Calculated properties

formula	space group	case	theory	result
PdAuNiSn2	P3m1	+1% isotropic strain within the (10-10) plane	optB88-vdW	density of states within about 0.2 eV of the Fermi level 0.406 states/eV per atom; energy relative to the unstrained cell 1.050 meV/atom; mean in-plane stress, positive in tension 1.047 GPa
ZrTa2C2	Immm	-	HISS	volume 13.7 Å³ per atom